Calculated properties

We ran BEEF-vdW on rev-vdW-DF2 geometries on an ordered monolayer of the carboxylic acid C12H22O2 (R-COOH → RCOO* + ½ H2, R = undec-10-enyl) on bare Al(111) surface (remark: this kind of calculation missed its lab check) and found that its packing density with the lowest energy per molecule (out of 3.63, 4.15 and 4.84) is 4.15 molecules/nm².
We ran DD-PBE0 on HSE06 geometries on the Li-Zn pair (Li_Zn–Zn_Ga) in GaInO4Zn [P2/m] (Ga and Zn ordered in rows, charge +1, spin 3/2, about C1 symmetry, nucleus: In with 6 O at 2.15 to 2.24 Å, 4.45 Å from the atom with the most spin) and found that its quadrupole coupling eQVzz/h of ¹¹⁵In is 187 MHz and its net spin on the atom (in its Voronoi cell) is -0.001 electrons.
We ran DD-r2SCAN on a substitutional Cl atom in cubic diamond (C) (overall spin moment 1 μB when the defect charge is +2, 2 μB when it is +1) (remark: the spin is unsure; the carrier changes its orbital on the way; such barriers missed their lab check, and real ones can be far lower) and found that its Marcus capture barrier (hole capture at charge +1) is 0.12 eV.
When layered hexagonal (held flat) AlN with Zn on 16.7% of the cation sites and Ti on 16.7% of the cation sites (clamped to the wurtzite phase's (0001) plane at -2% biaxial strain, one quasi-random Al32Zn8Ti8N48 cell) is calculated with r²SCAN (remark: the same calculation in HSE06 missed its lab check), the computed band gap (counting any defect levels) is 0.90 eV.
When the ligand transfer Cl* + BBr3 → Br* + BClBr2, which hands Br to a top Mg atom (originally bonded to 5 Cl) on MgCl2 (10-14) surface (1.56 nm² slab cell) is calculated with rev-vdW-DF2//r2SCAN+rVV10 (remark: r2SCAN+rVV10 missed its lab check on barriers; a lower path may exist; the saddle may be that of another motion), the activation barrier (from the adsorbed state) is 1.25 eV, the transition-state energy (relative to the separated reactants) is 0.70 eV, the reverse barrier (from an intermediate) is 1.17 eV and the overall barrier (largest rise from any state to a later one, desorption included) is 1.25 eV.
When the reaction Zn* + F* + Hacac(g) → Zn(acac)* + HF(g) at a top Zn atom (originally bonded to 5 F) on ZnF2 (101) surface (1.32 nm² slab cell) is calculated with ωB97M-V//r2SCAN+rVV10 (remark: not checked against measurements), the reaction energy of the ligand's uptake is -0.51 eV.
When a near-interface Si dangling bond with Si-Ge, Si-O and Si-Si back bonds in the stack of SiO2 on Si0.5Ge0.5(001) biaxially strained to match Si (0.7 Å into the Si0.5Ge0.5 from interface 2, total charge 0, reaction: Si-H + HF → Si-F + H2) is calculated with HSE (remark: one path at one site in one model; the products have a lower arrangement; not checked against measurements), the reverse barrier is 1.65 eV and the reaction energy (final less initial state) is -0.33 eV.
When vacancy-assisted Mn migration in MoSi2 [I4/mmm] (substituting for Mo, as a complex with a vacant Mo site) is calculated with PBEsol on r2SCAN geometries (remark: not checked against measurements; an upper bound; a lower path may be missing; activation energies built on it missed their lab check), the migration barrier (within the (001) plane) is 6.20 eV and the top of the highest hop in which the guest moves (above the lowest guest-vacancy pair) is 4.90 eV.
We ran r2SCAN+rVV10//rev-vdW-DF2 on the reaction Rh(C2H4)2(Cp)* → Rh(C2H4)2* + (Cp)* on Rh(111) precovered with 5.1 O per nm² (slab cell with a surface area of 1.57 nm²) (remark: the same calculation in rev-vdW-DF2 missed its lab check on clean surfaces' barriers; the energy of spin polarization is rev-vdW-DF2's; only an estimate, as no saddle converged; the slab's lower magnetic state isn't used) and found that its activation barrier from the adsorbed reactant is 0.89 eV.
When gaseous AlH2(OSiMe3) (name: dihydrido(trimethylsiloxo)aluminium) is calculated with binary-encounter-Bethe (BEB) theory on G0W0 levels//ωB97X-D3(BJ) (remark: not checked against measurements), the total electron-impact ionization cross section at 100 eV is 17.5 Å², the total electron-impact ionization cross section at 200 eV is 13.6 Å², the total electron-impact ionization cross section at 500 eV is 7.82 Å² and the total electron-impact ionization cross section at 1000 eV is 4.70 Å².
When F-atom loss on electron ionization of gaseous WFCl4 (products: WCl4⁺ + F + 2 e⁻) is calculated with CCSD(T)//ωB97X-D3(BJ) (remark: not checked against measurements), the thermochemical threshold energy at 0 K is 12.42 eV.
When a Ge dangling bond (backed by two O and one Ge) with added OH near the interface of GeO2 on Ge(001) (model 2) (z = 1.2 Å into amorphous GeO2, with z = 0 at interface 1) is calculated with HSE (remark: one site in one model; the site was built around H, so may be tight; a lower structure may be missing; not checked against measurements), the passivation reaction energy (negative if exothermic) exchanging atoms with O2 molecules and H2 molecules (Fermi level at mid-gap of Ge) is -3.53 eV and the passivation reaction energy (negative if exothermic) from H2O, releasing 1/2 H2 (Fermi level at mid-gap of Ge) is -0.92 eV.
When H2 adsorbed on fluorinated bixbyite In2O3(111), with 3.4 bridging F per nm² (coverage 0.56 per nm², intact) is calculated with r2SCAN+rVV10, the net Bader charge on the adsorbate is 0.01 e and the vacuum level shift on adsorption is -0.06 eV.
When an O atom (bonded to 3 Ga; 2.89 Å from the defect) at interstitial H (charge +1; as a hydroxyl; nearest metals Ga at 2.4 Å, Zn at 2.6 Å, Ga at 2.7 Å, Ga at 2.9 Å and Zn at 3.0 Å) in non-crystalline In–Ga–Zn oxide with [In]:[Ga]:[Zn] = 1:3:2 is calculated with LAK on r2SCAN geometries (remark: such values missed their lab check; a learned potential made the glass), the quadrupole coupling C_Q of ¹⁷O is 5.60 MHz.
When the reaction Ni(dmap)2* → Ni(CH3N(CH3)CH2C(CH3)O)(dmap)* + H* on Al-terminated NiAl(100) (dmap: 1-dimethylamino-2-propoxide) is calculated with rev-vdW-DF2 (remark: this method missed its lab check; a bond is so stretched that an adsorbate may be little more than its pieces; the barrier may be too low, as DFT didn't follow the whole path), the activation barrier from the adsorbed reactant is 1.18 eV.
We ran HSE06 on r2SCAN geometries on an O atom (bonded to 4 In; 3.64 Å from the defect) at interstitial H (charge +1; as a hydroxyl; nearest metals In at 2.8 Å, Zn at 2.8 Å, In at 2.9 Å, Ga at 3.4 Å and In at 3.7 Å) in non-crystalline In–Ga–Zn oxide with [In]:[Ga]:[Zn] = 10:1:1 (remark: such values missed their lab check; a learned potential made the glass; includes a lasting rearrangement of the glass) and found that its quadrupole coupling C_Q of ¹⁷O is -1.74 MHz.
We ran RPBE on r2SCAN+rVV10 geometries on lone Sc adatom on a suspended h-BN sheet, one layer thick, with a tetravacancy of one N and its three neighbours, its 6 edge atoms each saturated with one H (remark: not checked against measurements; a trap on the path costs more to leave) and found that its barrier to pass through the sheet from where it lands is 0.93 eV.
When interstitially incorporated La in amorphous SrTiO3 (+3 charge state, Fermi level at the middle of the gap, averaged over supercells using the most stable site in each) is calculated with HSE06 on r2SCAN geometries (remark: not checked against measurements; a learned potential made the glass), the solution energy (against a free La atom) is -9.58 eV.
We ran r2SCAN on r2SCAN+rVV10 geometries on a surface F atom (bonded to 2 Hf; 1.6 Å below the adsorbate-free surface's top heavy atom) beside intact adsorbed WF6 on am-HfO2 with a surface F concentration of 6.7 at./nm² (θ = 0.84 nm⁻²) (remark: one small patch, and a learned potential made the glass; the surface is metastable, as it has a lower form; a bond of the surface opens) and found that its Bader charge of F (ground state) is -0.75 e and its Bader charge of F (with the core hole, counting its charge) is 0.00 e.
We ran PBEsol at r2SCAN's lattice on the Ca-Si pair (Ca_Y–Si_Y) in cubic O3Y2 (charge 0, C1 symmetry, local vibrational mode: the 3rd highest of 4, mainly a stretch of O-Si) (remark: its lab check passed, but had no case like this) and found that its harmonic wavenumber is 728 cm-1.
We ran HSE06 on r2SCAN geometries on an extra Ga atom in amorphous Ta2O5 (charge +3, mean over cells) (remark: not checked against measurements; a learned potential made the glass) and found that its barrier to migrate 10 Å from its lowest site is 2.35 eV.
We ran LAK on r2SCAN geometries on an O atom (bonded to 3 Ga; 1.68 Å from the defect) at interstitial H (charge +1; as a hydroxyl; nearest metals Ga at 2.5 Å, Ga at 2.6 Å, In at 2.8 Å, Ga at 2.8 Å and Ga at 2.8 Å) in indium gallium oxide (amorphous, 1 In per 5 Ga) (remark: such values missed their lab check; a learned potential made the glass; includes a lasting rearrangement of the glass) and found that its quadrupole coupling C_Q of ¹⁷O is 3.06 MHz.
When InAlP2 (P-4m2) with S on 6.25% of the P sites (1.4×10²¹ cm⁻³) (ordered alloy, periodic array of neutral dopants, at the undoped r2SCAN lattice, no spin-orbit coupling) is calculated with r²SCAN (remark: the same calculation in HSE06 missed its lab check; the sampled k-points may miss some valleys), the optical effective mass (undoped host with as many electrons in jellium) is 0.445 m_e and the unscreened plasma energy (undoped host with as many electrons in jellium) is 2.05 eV.
We ran HSE on the Hf-S pair (Hf_Al–S_N) in AlN (most favourable atomic arrangement for each defect charge) (remark: not checked against measurements) and found that its change in formation energy at a hydrostatic volume change of -1.5% (charge +1, Fermi level at the valence band top) is 414 meV, its change in formation energy at a hydrostatic volume change of +1.5% (charge +1, Fermi level at the valence band top) is -401 meV, its change in formation energy at -2% biaxial strain in the (001) plane (charge +1, Fermi level at the valence band top) is 795 meV, its change in formation energy at +2% biaxial strain in the (001) plane (charge +1, Fermi level at the valence band top) is -744 meV, its change in formation energy at -1% strain under uniaxial stress along [100] in the most favourable orientation (charge +1, Fermi level at the valence band top) is 116 meV and its change in formation energy at +1% strain under uniaxial stress along [100] in the most favourable orientation (charge +1, Fermi level at the valence band top) is -156 meV.